Simulation summary

* SiO₂(101) (α-cristobalite, 4.9 single silanols/nm²), reaction O-H* + BEt3 → O-BEt2* + C2H6 (first ligand exchange), slab area 1.63 nm² per cell: r2SCAN+rVV10 H-C distance at the transition state (a bond that the reaction forms) 1.42 Å, B-O distance at the transition state (a bond that the reaction forms) 1.73 Å, O-H distance at the transition state (a bond that the reaction breaks) 1.21 Å, B-C distance at the transition state (a bond that the reaction breaks) 1.76 Å, lower bound on the transition state's imaginary frequency 1201 cm-1